Calculated properties

compound & symmetry & method & remark & mixing enthalpy with respect to P4/mmm K$_{2}$PdBr$_{4}$ and P4/mmm Cs$_{2}$PdBr$_{4}$ [meV atom⁻¹] \\
\hline
CsKPdBr4 & Pmmm & DFT (LDA) & doubtful: it includes the strain energy of another functional's geometry & 4.827 \\